Relaxed structures from a DFT study of these cases:
- C on Ga's site with added H near the interface of Al2O3 on GaN(0001)
- C on Ga's site near the interface of Al2O3 on GaN(0001)

They can include metastable forms and reference structures, such as a clean host or a free molecule. Learned potentials proposed many of the starting structures, and made any amorphous part.

A periodic cell (Al52CGa74H4N75O79, net moment 1 μB), relaxed in HSE06:
285
Lattice="11.4785 0 0 -0.4415 11.47 0 -0.3313 -0.3754 23.6772" pbc="T T T"
N 0.788 10.104 0.045
N 8.732 2.471 0.119
N 2.517 4.019 0.096
N 10.95 4.806 0.141
N 7.857 5.512 0.056
N 0.329 1.708 0.206
N 4.737 6.281 0.188
N 6.952 8.569 0.166
N 3.893 9.375 0.2
N 6.522 0.184 0.252
N 1.676 7.08 0.277
N 10.041 7.848 0.293
N 9.146 10.903 0.283
Ga 5.143 1.497 0.695
Ga 2.152 2.206 0.72
Ga 7.346 3.754 0.688
Ga 10.463 3.028 0.781
Ga 4.304 4.482 0.769
Ga 1.219 5.261 0.825
Ga 9.57 6.026 0.82
Ga 6.548 6.764 0.787
Ga 3.471 7.59 0.847
Ga 0.333 8.376 0.849
Ga 5.653 9.839 0.848
Ga 2.535 10.641 0.758
Ga 10.956 11.355 0.802
Ga 8.287 0.745 0.854
Ga 8.679 9.096 0.892
N 5.155 1.457 2.69
N 2.103 2.219 2.691
N 10.48 3.003 2.726
N 7.377 3.751 2.691
N 4.293 4.507 2.731
N 6.517 6.804 2.747
N 2.52 10.638 2.725
N 10.931 11.401 2.74
N 8.262 0.714 2.777
N 1.217 5.292 2.769
N 9.601 6.049 2.774
N 3.42 7.585 2.79
N 0.34 8.357 2.784
N 8.71 9.104 2.817
N 5.622 9.868 2.787
Ga 6.487 0.203 3.382
Ga 3.405 0.94 3.38
Ga 0.332 1.726 3.361
Ga 8.708 2.504 3.38
Ga 5.623 3.228 3.352
Ga 2.534 3.996 3.378
Ga 10.926 4.775 3.403
Ga 7.831 5.519 3.379
Ga 4.751 6.289 3.375
Ga 1.65 7.076 3.432
Ga 10.056 7.834 3.426
Ga 6.941 8.587 3.419
Ga 3.841 9.382 3.413
Ga 0.768 10.144 3.413
Ga 9.153 10.907 3.398
N 6.479 0.197 5.327
N 0.319 1.744 5.296
N 8.714 2.492 5.333
N 5.619 3.224 5.317
N 2.521 4.006 5.336
N 7.846 5.54 5.335
N 4.748 6.3 5.328
N 0.727 10.159 5.348
N 9.13 10.906 5.325
N 3.375 0.913 5.363
N 10.925 4.787 5.351
N 1.632 7.092 5.397
N 10.08 7.856 5.396
N 6.942 8.606 5.362
N 3.815 9.384 5.382
Ga 4.299 4.507 5.94
Ga 11.322 -0.021 6.018
Ga 8.252 0.703 5.974
Ga 5.143 1.443 5.974
Ga 2.064 2.217 5.98
Ga 10.482 2.996 5.986
Ga 7.386 3.755 5.968
Ga 1.204 5.288 6.001
Ga 9.611 6.067 5.991
Ga 6.52 6.812 5.965
Ga 3.425 7.571 5.976
Ga 8.725 9.129 5.981
Ga 5.607 9.889 5.975
Ga 0.355 8.425 6.062
Ga 2.44 10.609 6.054
N 11.234 0.062 7.869
N 8.197 0.706 7.921
N 5.068 1.402 7.923
N 2.058 2.206 7.935
N 10.474 3.044 7.938
N 7.381 3.765 7.919
N 4.302 4.5 7.882
N 9.647 6.128 7.943
N 6.545 6.827 7.908
N 3.454 7.54 7.918
N 8.751 9.125 7.925
N 5.598 9.888 7.923
N 1.21 5.292 7.971
N 0.534 8.566 8.119
N 2.28 10.417 8.111
Ga 8.717 2.47 8.53
Ga 5.599 3.206 8.515
Ga 2.556 3.977 8.54
Ga 4.79 6.274 8.503
Ga 6.974 8.632 8.525
Ga 9.171 10.935 8.533
Ga 6.456 0.21 8.583
Ga 3.293 0.876 8.609
Ga 0.281 1.686 8.574
Ga 10.894 4.799 8.594
Ga 7.864 5.561 8.561
Ga 1.726 7.054 8.614
Ga 10.109 7.919 8.616
Ga 3.867 9.307 8.572
C 1.133 9.747 8.771
N 0.905 9.941 10.21
N 5.623 3.236 10.446
N 4.796 6.301 10.423
N 6.467 0.254 10.538
N 3.383 0.904 10.544
N 8.738 2.458 10.472
N 2.603 3.962 10.498
N 7.827 5.536 10.523
N 10.094 7.776 10.55
N 6.994 8.666 10.457
N 3.89 9.338 10.495
N 9.202 10.879 10.488
N 0.337 1.633 10.577
N 10.88 4.75 10.569
N 1.73 6.999 10.582
Ga 7.391 3.717 11.041
Ga 1.231 5.192 11.019
Ga 10.474 2.921 11.132
Ga 4.375 4.545 11.08
Ga 6.52 6.867 11.073
Ga 3.514 7.562 11.114
Ga 8.774 9.12 11.089
Ga 5.646 9.92 11.095
Ga 2.566 10.573 11.143
Ga -0.473 11.228 11.066
Ga 8.287 0.676 11.162
Ga 5.115 1.52 11.193
Ga 2.099 2.198 11.161
Ga 0.374 8.217 11.22
Ga 9.546 6.03 11.276
H 8.336 0.623 12.701
O 1.135 4.978 12.848
O 6.575 7.381 12.836
O 7.309 3.347 12.866
O 4.784 4.789 12.919
O 3.885 7.501 12.911
O 9.069 8.93 12.909
O 5.315 9.997 12.9
O -0.142 10.556 12.861
O 4.688 1.998 12.977
O 1.844 2.402 12.993
O 2.56 10.787 13.023
O 10.411 2.991 13.071
O 9.032 6.122 13.132
O 0.237 7.792 13.13
Al 8.132 7.652 13.659
Al 5.617 3.329 13.756
Al 0.556 3.518 13.774
Al 5.292 8.388 13.819
Al 8.738 2.902 13.87
Al 4.044 6.065 13.935
Al 0.856 6.332 13.934
Al 10.583 9.141 14.008
Al 4.126 10.893 13.972
Al 1.12 11.073 14.183
Al 2.969 2.337 14.39
O 8.677 1.333 14.733
O -0.273 5.218 14.835
O 2.439 6.184 14.769
O 6.975 8.616 14.845
Al 9.355 5.733 14.909
O 5.58 0.464 14.983
O 0.429 0.739 15.039
O 4.147 3.599 14.993
O 4.244 9.418 14.991
O 3.129 0.678 15.132
O 5.092 6.866 15.074
O 9.659 7.617 15.09
O 9.469 10.239 15.137
O 6.672 2.972 15.222
O 8.977 4.02 15.165
O 0.702 9.597 15.172
Al 10.167 0.49 15.318
O 1.436 3.07 15.308
Al 7.058 1.166 15.574
O 7.534 5.943 15.657
Al 8.003 9.631 15.9
Al 6.515 7.327 16.127
Al 7.478 4.217 16.286
Al 4.547 0.827 16.484
Al 2.424 6.482 16.515
O 7.311 11.086 16.529
Al 0.688 1.946 16.567
Al -0.158 5.064 16.634
Al 4.354 3.95 16.72
Al 4.074 9.15 16.678
O 10.399 1.425 16.782
O 2.583 8.213 16.832
O 9.731 5.82 16.945
O 0.751 6.49 16.913
Al 0.975 9.097 16.85
Al 9.629 7.603 17.017
O 7.988 8.281 17.063
O 6.188 1.412 17.189
O 3.854 2.345 17.272
O 5.934 4.506 17.369
O 3.241 5.204 17.415
O 5.339 8.054 17.36
O 10.769 8.911 17.412
O 0.011 3.536 17.474
O 3.997 10.753 17.462
O 8.54 3.802 17.758
Al 9.635 2.453 17.972
Al 7.197 0.345 18.053
O 1.545 1.358 18.055
O 1.55 9.847 18.449
O 8.551 1.18 18.703
Al 9.069 5.344 18.686
Al 3.317 2.316 18.953
O 9.704 7.214 18.978
Al 5.072 7.684 19.074
Al 10.286 9.318 19.098
Al 1.546 -0.025 19.18
Al 5.896 4.639 19.192
O 5.932 10.804 19.244
O 2.142 3.664 19.339
O -0.62 11.029 19.3
Al 0.323 3.483 19.375
O 10.727 4.965 19.415
Al 2.939 5.313 19.378
O 4.655 6.015 19.418
O 3.746 8.825 19.417
O 8.695 10.119 19.372
Al 4.11 10.663 19.36
O 10.6 2.196 19.479
O 1.685 6.644 19.465
O 3.399 0.607 19.6
Al 1.94 8.452 19.642
Al 9.879 0.516 19.679
O 4.805 3.283 19.674
O 7.543 5.196 19.702
Al -0.194 6.669 19.803
Al 7.123 9.691 19.877
O 6.49 8.108 19.954
O 0.11 8.503 20.068
O 1.585 -0.278 21.128
O 0.54 3.649 21.311
O 3.055 5.13 21.306
O 3.978 10.628 21.328
O 9.317 0.645 21.406
O 6.73 2.116 21.355
O 5.804 4.787 21.547
O 10.768 6.32 21.543
O 2.033 8.661 21.466
O 3.404 2.291 21.565
Al 5.233 2.958 21.567
O 8.969 3.869 21.594
O 7.246 9.764 21.645
Al 3.161 0.463 21.68
Al 7.602 5.139 21.658
O 8.014 6.93 21.735
O 10.035 9.272 21.75
O 4.82 7.651 21.755
Al 0.476 9.605 21.769
Al 8.342 2.149 21.912
Al 2.235 3.648 21.882
Al 10.611 4.531 21.937
Al 6.624 8.08 21.904
Al 4.474 5.904 22.002
Al 3.653 9.013 22.02
Al 9.626 7.534 22.144
Al 8.769 10.488 22.14
H 6.217 -0.226 22.91
H -0.02 1.317 22.864
H 1.347 6.731 22.936
N 3.082 0.523 23.662
N 5.25 2.878 23.67

A periodic cell (Al52CGa74H4N75O79, charge -1), relaxed in HSE06:
285
Lattice="11.4785 0 0 -0.4415 11.47 0 -0.3313 -0.3754 23.6772" pbc="T T T"
N 7.858 5.5 0.045
N 0.79 10.092 0.032
N 8.742 2.458 0.122
N 2.527 4.006 0.082
N 10.954 4.788 0.119
N 6.538 0.175 0.248
N 0.337 1.693 0.195
N 4.747 6.271 0.17
N 1.687 7.064 0.247
N 6.957 8.561 0.157
N 3.903 9.371 0.185
N 10.038 7.834 0.285
N 9.151 10.891 0.279
Ga 5.157 1.486 0.685
Ga 2.16 2.197 0.709
Ga 7.355 3.741 0.683
Ga 2.543 10.631 0.741
Ga 10.477 3.014 0.777
Ga 4.311 4.476 0.758
Ga 1.223 5.245 0.8
Ga 9.577 6.005 0.802
Ga 6.554 6.755 0.778
Ga 3.481 7.581 0.823
Ga 0.339 8.355 0.819
Ga 5.662 9.831 0.84
Ga 10.962 11.342 0.794
Ga 8.302 0.732 0.863
Ga 8.682 9.088 0.887
N 5.186 1.448 2.675
N 2.119 2.208 2.676
N 10.506 2.977 2.726
N 7.396 3.734 2.68
N 4.311 4.501 2.716
N 1.229 5.265 2.735
N 9.612 6.016 2.745
N 6.533 6.797 2.735
N 0.351 8.325 2.744
N 2.541 10.631 2.702
N 10.956 11.383 2.733
N 8.294 0.695 2.789
N 3.44 7.577 2.757
N 8.722 9.102 2.808
N 5.641 9.863 2.777
Ga 5.64 3.224 3.344
Ga 6.511 0.193 3.383
Ga 3.431 0.94 3.354
Ga 0.361 1.704 3.364
Ga 8.73 2.492 3.378
Ga 2.552 3.986 3.367
Ga 10.945 4.759 3.394
Ga 7.843 5.507 3.369
Ga 4.764 6.286 3.367
Ga 1.672 7.047 3.391
Ga 10.058 7.805 3.388
Ga 6.957 8.579 3.418
Ga 3.858 9.371 3.393
Ga 0.793 10.101 3.375
Ga 9.191 10.889 3.412
N 6.531 0.191 5.331
N 3.423 0.936 5.316
N 0.365 1.697 5.323
N 8.747 2.476 5.329
N 5.644 3.229 5.302
N 2.551 3.993 5.317
N 10.947 4.755 5.34
N 7.849 5.523 5.316
N 4.763 6.307 5.315
N 1.672 7.035 5.315
N 10.052 7.806 5.316
N 0.776 10.073 5.294
N 6.962 8.608 5.358
N 3.837 9.388 5.356
N 9.22 10.891 5.368
Ga 4.32 4.516 5.938
Ga 8.311 0.685 5.971
Ga 5.188 1.451 5.962
Ga 2.121 2.223 5.991
Ga 10.519 2.971 5.977
Ga 7.411 3.746 5.961
Ga 1.231 5.272 6.002
Ga 9.617 6.037 5.986
Ga 6.535 6.808 5.96
Ga 3.416 7.574 5.959
Ga 0.34 8.294 6.031
Ga 8.761 9.088 5.982
Ga 5.619 9.883 5.976
Ga 2.469 10.641 5.976
Ga -0.464 11.366 5.967
N 0.2 -0.114 7.938
N 8.367 0.653 7.92
N 5.188 1.447 7.907
N 2.137 2.245 7.946
N 10.528 2.956 7.933
N 7.421 3.739 7.905
N 4.334 4.536 7.878
N 9.596 6.018 7.924
N 6.548 6.837 7.897
N 3.409 7.592 7.895
N 0.332 8.216 7.889
N 8.782 9.1 7.923
N 5.56 9.906 7.918
N 1.232 5.237 7.955
N 2.243 10.732 7.95
Ga 8.752 2.459 8.546
Ga 5.645 3.249 8.518
Ga 4.771 6.336 8.497
Ga 6.976 8.645 8.519
Ga 3.748 9.38 8.549
Ga 6.543 0.203 8.563
Ga 2.593 4.017 8.569
Ga 10.916 4.776 8.579
Ga 7.851 5.543 8.568
Ga 1.632 7.081 8.583
Ga 10.145 7.805 8.611
C 0.941 10.825 8.615
Ga 9.304 10.845 8.564
Ga 3.441 0.997 8.663
Ga 0.397 1.769 8.654
N 0.906 10.755 9.894
N 5.652 3.264 10.439
N 4.819 6.327 10.415
N 7.02 8.694 10.445
N 6.518 0.258 10.502
N 8.746 2.474 10.478
N 2.629 3.964 10.529
N 7.844 5.555 10.526
N 1.743 6.955 10.545
N 3.855 9.363 10.454
N 9.255 10.901 10.486
N 3.437 0.905 10.588
N 0.348 1.743 10.63
N 10.882 4.772 10.552
N 10.162 7.796 10.567
Ga 1.237 5.201 11.018
Ga 5.627 9.931 11.034
Ga 8.31 0.678 11.149
Ga 7.405 3.746 11.057
Ga 4.397 4.568 11.074
Ga 6.542 6.894 11.064
Ga 3.488 7.568 11.074
Ga 8.843 9.109 11.076
Ga -0.042 -0.129 11.172
Ga 5.159 1.52 11.181
Ga 2.167 2.201 11.231
Ga 10.465 2.986 11.15
Ga 2.379 10.408 11.204
Ga 9.579 6.083 11.267
Ga 0.569 8.357 11.381
H 8.388 0.62 12.687
O 6.611 7.404 12.831
O 7.32 3.392 12.883
O 4.765 4.781 12.93
O 1.076 5.011 12.858
O 3.9 7.499 12.88
O 9.093 8.992 12.922
O 5.338 9.985 12.855
O 4.836 1.948 12.954
O -0.203 10.769 12.978
O 1.839 2.457 13.076
O 10.376 3.012 13.09
O 9.027 6.138 13.136
O 2.56 10.914 13.1
O 0.178 7.808 13.329
Al 5.605 3.323 13.746
Al 8.172 7.695 13.661
Al 0.491 3.572 13.797
Al 5.308 8.373 13.787
Al 8.715 2.911 13.887
Al 4.024 6.074 13.92
Al 4.174 10.874 13.899
Al 0.816 6.336 13.987
Al 10.615 9.243 14.006
Al 1.135 11.216 14.261
Al 2.82 2.441 14.569
O 8.624 1.337 14.744
O -0.329 5.206 14.848
O 2.43 6.176 14.776
Al 9.303 5.734 14.91
O 6.965 8.624 14.854
O 5.493 0.455 15.01
O 4.108 3.614 15.021
O 4.249 9.412 14.952
O 0.37 0.841 15.104
O 5.086 6.866 15.054
O 9.555 7.598 15.132
O 6.627 2.975 15.241
O 8.947 4.014 15.2
O 0.7 9.731 15.225
O 9.458 10.25 15.184
Al 10.117 0.51 15.344
O 2.987 0.808 15.281
O 1.328 3.176 15.391
Al 6.989 1.166 15.574
O 7.499 5.924 15.709
Al 7.982 9.632 15.92
Al 6.494 7.329 16.119
Al 7.447 4.207 16.314
Al 4.465 0.838 16.495
Al 2.402 6.476 16.519
O 7.262 11.088 16.528
Al 0.606 1.954 16.621
Al -0.194 5.022 16.634
Al 4.046 9.146 16.635
Al 4.345 3.962 16.747
O 10.317 1.399 16.844
O 2.541 8.22 16.819
O 0.746 6.412 16.937
Al 0.963 9.161 16.863
O 9.714 5.812 16.996
Al 9.59 7.596 17.016
O 7.954 8.297 17.103
O 6.13 1.408 17.197
O 3.818 2.374 17.317
O 5.299 8.047 17.345
O 5.916 4.5 17.407
O 3.243 5.225 17.439
O 10.769 8.875 17.423
O 3.951 10.738 17.448
O -0.076 3.515 17.526
O 8.497 3.797 17.794
Al 9.577 2.447 18.022
Al 7.151 0.346 18.051
O 1.474 1.381 18.108
O 1.541 9.865 18.471
O 8.49 1.17 18.747
Al 9.055 5.34 18.706
Al 3.321 2.333 19.004
O 9.692 7.226 19.019
Al 5.054 7.679 19.061
Al 10.26 9.284 19.108
Al 1.512 -0.017 19.204
Al 5.888 4.641 19.223
O 5.897 10.784 19.23
Al 4.075 10.65 19.338
O -0.646 11.004 19.315
Al 0.298 3.45 19.393
O 2.125 3.673 19.353
Al 2.919 5.322 19.377
O 4.642 6.015 19.445
O 3.727 8.812 19.421
O 8.674 10.109 19.37
O 10.55 2.179 19.522
O 10.699 4.948 19.474
O 1.669 6.646 19.475
O 3.383 0.606 19.597
Al 1.926 8.452 19.645
Al 9.845 0.486 19.68
O 4.809 3.276 19.703
O 7.534 5.201 19.723
Al -0.202 6.662 19.813
O 6.475 8.096 19.944
Al 7.099 9.682 19.863
O 0.106 8.503 20.081
O 1.57 -0.274 21.135
O 0.533 3.616 21.318
O 3.04 5.131 21.308
O 3.968 10.624 21.316
O 9.303 0.624 21.414
O 6.729 2.098 21.367
O 5.802 4.778 21.545
O 2.029 8.662 21.467
O 3.396 2.282 21.55
Al 5.238 2.947 21.58
O 8.957 3.856 21.595
O 10.775 6.32 21.559
O 7.228 9.757 21.634
Al 3.157 0.454 21.673
Al 7.598 5.13 21.665
O 8.008 6.923 21.732
O 10.019 9.261 21.745
O 4.818 7.647 21.752
Al 0.466 9.597 21.76
Al 8.344 2.133 21.912
Al 2.231 3.641 21.872
Al 10.604 4.521 21.911
Al 6.618 8.071 21.895
Al 4.471 5.899 21.983
Al 3.654 9.01 22.007
Al 9.619 7.526 22.138
Al 8.753 10.472 22.138
H 6.244 -0.232 22.906
H -0.014 1.302 22.854
H 1.36 6.712 22.906
N 3.093 0.515 23.652
N 5.256 2.868 23.662

A periodic cell (Al52CGa74H5N75O79, charge +2), relaxed in r2SCAN:
286
Lattice="11.4785 0 0 -0.4415 11.47 0 -0.3313 -0.3754 23.6772" pbc="T T T"
N 0.804 10.096 0.049
N 8.753 2.465 0.126
N 2.529 4.016 0.093
N 10.962 4.793 0.15
N 7.871 5.505 0.052
N 6.555 0.183 0.235
N 0.344 1.695 0.207
N 4.753 6.272 0.177
N 6.976 8.558 0.159
N 3.913 9.37 0.192
N 1.688 7.069 0.264
N 10.054 7.837 0.304
N 9.166 10.894 0.296
Ga 5.175 1.495 0.661
Ga 2.164 2.205 0.704
Ga 7.365 3.746 0.675
Ga 2.558 10.638 0.736
Ga 10.485 3.014 0.785
Ga 4.319 4.475 0.753
Ga 1.233 5.254 0.818
Ga 9.582 6.012 0.816
Ga 6.563 6.755 0.771
Ga 3.486 7.579 0.817
Ga 0.349 8.366 0.836
Ga 5.683 9.837 0.813
Ga 10.976 11.344 0.8
Ga 8.315 0.739 0.858
Ga 8.695 9.09 0.892
N 5.21 1.459 2.66
N 2.112 2.219 2.689
N 7.415 3.74 2.686
N 4.312 4.5 2.725
N 6.536 6.794 2.74
N 2.563 10.64 2.713
N 8.312 0.698 2.796
N 10.521 2.975 2.751
N 1.234 5.286 2.773
N 9.627 6.028 2.781
N 3.436 7.57 2.766
N 0.363 8.347 2.784
N 8.74 9.098 2.83
N 5.67 9.867 2.756
N 10.967 11.38 2.757
Ga 3.456 0.967 3.313
Ga 5.656 3.233 3.324
Ga 3.895 9.363 3.341
Ga 6.524 0.196 3.355
Ga 0.364 1.694 3.377
Ga 8.739 2.495 3.376
Ga 2.554 3.993 3.366
Ga 10.951 4.755 3.401
Ga 7.849 5.51 3.363
Ga 4.767 6.282 3.354
Ga 1.673 7.067 3.411
Ga 10.075 7.814 3.404
Ga 6.966 8.573 3.396
Ga 0.821 10.126 3.379
Ga 9.198 10.889 3.408
N 6.543 0.193 5.317
N 3.458 0.987 5.276
N 8.756 2.476 5.344
N 5.661 3.254 5.294
N 2.53 4.007 5.34
N 7.86 5.533 5.326
N 4.752 6.304 5.319
N 6.976 8.587 5.347
N 3.905 9.358 5.296
N 0.848 10.128 5.347
N 0.355 1.65 5.381
N 10.95 4.741 5.371
N 1.64 7.09 5.401
N 10.091 7.826 5.39
N 9.22 10.873 5.392
Ga 5.222 1.479 5.924
Ga 4.317 4.511 5.92
Ga 6.526 6.798 5.947
Ga 3.435 7.588 5.941
Ga 5.66 9.88 5.939
Ga 2.629 10.671 5.872
Ga 8.31 0.689 5.955
Ga 2.117 2.215 5.965
Ga 10.522 2.948 5.997
Ga 7.423 3.751 5.952
Ga 1.219 5.289 6.003
Ga 9.621 6.025 5.968
Ga 0.347 8.405 6.005
Ga 8.735 9.083 5.978
Ga -0.485 11.321 6.005
N 2.751 10.735 7.81
N 8.327 0.664 7.918
N 5.226 1.495 7.877
N 2.084 2.207 7.938
N 7.437 3.746 7.91
N 4.295 4.521 7.871
N 9.619 6.018 7.929
N 6.514 6.808 7.9
N 3.389 7.609 7.9
N 8.722 9.066 7.936
N 5.653 9.896 7.894
N 10.556 2.881 7.971
N 1.186 5.35 7.986
N 0.288 8.657 8.123
H 1.817 10.493 8.103
N -0.367 11.03 8.139
Ga 5.646 3.27 8.504
Ga 2.547 4.02 8.541
Ga 4.736 6.307 8.491
Ga 6.934 8.601 8.526
Ga 3.908 9.367 8.513
Ga 6.517 0.216 8.55
Ga 3.486 1.023 8.551
Ga 8.746 2.449 8.562
Ga 10.904 4.726 8.6
Ga 7.825 5.531 8.568
Ga 1.663 7.148 8.635
Ga 9.955 7.767 8.638
Ga 9.1 10.822 8.625
Ga 0.394 1.605 8.686
C 0.195 9.897 8.814
N 0.524 9.974 10.154
N 5.6 3.265 10.431
N 4.733 6.333 10.412
N 3.796 9.377 10.444
N 6.443 0.259 10.495
N 3.366 0.95 10.496
N 8.715 2.447 10.494
N 2.57 3.988 10.495
N 7.774 5.536 10.526
N 6.926 8.67 10.455
N 9.134 10.877 10.542
N 0.32 1.621 10.64
N 10.846 4.739 10.567
N 1.656 7.053 10.583
N 9.989 7.736 10.559
Ga 1.194 5.216 11.019
Ga 7.363 3.721 11.057
Ga 4.348 4.567 11.08
Ga 6.464 6.867 11.089
Ga 3.457 7.597 11.11
Ga 8.694 9.101 11.137
Ga 5.594 9.94 11.083
Ga 2.585 10.66 11.132
Ga 8.219 0.683 11.207
Ga 5.127 1.54 11.175
Ga 2.1 2.232 11.201
Ga 10.444 2.928 11.169
Ga 0.25 8.187 11.247
Ga -0.593 11.283 11.242
Ga 9.486 5.992 11.312
H 8.244 0.577 12.733
O 1.097 5.015 12.838
O 6.536 7.401 12.839
O 4.731 1.94 12.945
O 7.29 3.35 12.868
O 4.761 4.789 12.913
O 3.849 7.532 12.894
O 9.029 8.927 12.934
O 5.252 10.041 12.876
O -0.211 10.579 12.933
O 1.824 2.444 13.016
O 2.488 10.8 12.979
O 10.382 3 13.085
O 8.999 6.112 13.148
O 0.192 7.81 13.13
Al 8.087 7.643 13.692
Al 5.589 3.306 13.758
Al 0.508 3.575 13.807
Al 5.251 8.434 13.827
Al 8.704 2.912 13.899
Al 4.025 6.086 13.917
Al 0.836 6.359 13.95
Al 4.074 10.971 13.973
Al 10.533 9.135 14.078
Al 1.094 11.082 14.234
Al 2.876 2.354 14.468
O 8.658 1.331 14.734
O -0.279 5.205 14.836
O 2.426 6.188 14.755
Al 9.342 5.736 14.935
O 6.935 8.643 14.853
O 5.561 0.488 15.011
O 4.125 3.568 14.98
O 4.198 9.466 14.973
O 3.101 0.647 15.084
O 0.406 0.746 15.086
O 5.057 6.892 15.066
O 9.652 7.625 15.093
O 6.664 2.981 15.217
O 8.968 4.024 15.187
O 0.676 9.581 15.18
O 9.432 10.244 15.17
O 1.397 3.084 15.334
Al 10.138 0.497 15.356
Al 7.046 1.179 15.599
O 7.514 5.961 15.626
Al 7.957 9.649 15.934
Al 6.485 7.334 16.134
Al 7.455 4.232 16.29
Al 4.553 0.839 16.517
Al 2.425 6.502 16.504
Al 0.641 1.967 16.613
O 7.285 11.112 16.563
Al 4.332 3.958 16.711
Al -0.159 5.09 16.653
Al 4.061 9.177 16.669
O 10.352 1.45 16.81
O 2.587 8.226 16.828
O 9.718 5.834 16.94
O 0.733 6.548 16.859
Al 0.959 9.073 16.865
Al 9.61 7.618 17.042
O 7.96 8.277 17.067
O 6.176 1.451 17.217
O 3.817 2.348 17.252
O 5.913 4.529 17.351
O 3.214 5.206 17.398
O 5.321 8.074 17.353
O 10.745 8.929 17.418
O 0.016 3.561 17.487
O 3.989 10.768 17.471
O 8.511 3.823 17.765
Al 9.586 2.467 18.011
Al 7.173 0.376 18.092
O 1.532 1.365 18.065
O 1.544 9.845 18.45
Al 9.056 5.361 18.696
O 8.523 1.202 18.754
Al 3.306 2.318 18.952
O 9.692 7.223 18.984
Al 5.07 7.689 19.07
Al 10.279 9.333 19.109
Al 1.543 -0.025 19.186
Al 5.889 4.643 19.184
O 2.14 3.67 19.34
O 5.92 10.81 19.261
O -0.622 11.039 19.308
Al 0.318 3.491 19.386
O 10.718 4.976 19.415
Al 2.927 5.323 19.375
O 4.645 6.016 19.407
O 1.67 6.646 19.443
O 3.744 8.827 19.43
O 8.687 10.133 19.364
Al 4.105 10.665 19.376
O 10.59 2.209 19.489
O 3.394 0.61 19.601
Al 1.938 8.452 19.644
Al 9.878 0.522 19.692
O 4.81 3.272 19.655
O 7.532 5.208 19.701
Al -0.201 6.676 19.815
O 6.499 8.104 19.942
Al 7.12 9.695 19.876
O 0.106 8.509 20.072
O 1.586 -0.279 21.137
O 0.54 3.646 21.314
O 3.046 5.143 21.302
O 3.982 10.631 21.333
O 9.335 0.641 21.424
O 6.739 2.095 21.354
Al 5.243 2.948 21.548
O 5.806 4.777 21.536
O 2.036 8.649 21.472
O 3.412 2.297 21.563
O 8.972 3.865 21.59
Al 7.605 5.135 21.644
O 10.779 6.318 21.557
O 7.25 9.763 21.647
Al 3.165 0.468 21.675
O 8.025 6.923 21.731
O 4.833 7.646 21.749
O 10.037 9.267 21.758
Al 0.479 9.599 21.767
Al 8.355 2.141 21.908
Al 2.239 3.652 21.874
Al 10.613 4.525 21.942
Al 6.637 8.073 21.89
Al 4.479 5.901 21.988
Al 3.664 9.007 22.006
Al 8.774 10.485 22.149
Al 9.632 7.53 22.15
H 6.268 -0.219 22.89
H -0.015 1.3 22.862
H 1.35 6.717 22.92
N 3.1 0.524 23.66
N 5.27 2.878 23.659
